First-principles data

(010) Zr$_4$Sc$_5$N$_{10}$ surface (C2/m, No. 12) by PET-MAD, on structures that it relaxed and DFT didn't (remark: on (010), O next to Zr, H to N and Zr) → H$_2$O dissociation barrier from the adsorbed state, with energies and relaxed structures from a machine-learned interatomic potential 0.04 eV, H$_2$O dissociation TS energy from a machine-learning potential on structures it optimized -0.97 eV